## LaCl3(10-10), reaction La(OiPr)* + 2 Cl* → La vacancy + LaCl2(OiPr)(g) at a top La atom (originally bonded to 8 Cl), 1.96 nm² cell
ωB97M-V//r2SCAN+rVV10 results
remark: not checked against measurements
desorption energy of the volatile etch product: 5.50 eV

## sixfold-coordinated site on the α-AlF₃ (01-12) surface, reaction AlI* + 2 F* → Al vacancy + AlF2I(g) at a top Al atom (originally bonded to 6 F), in-plane supercell area: 1.92 nm2
ωB97M-V//r2SCAN+rVV10 results
remark: not checked against measurements
desorption energy of the volatile etch product: 5.39 eV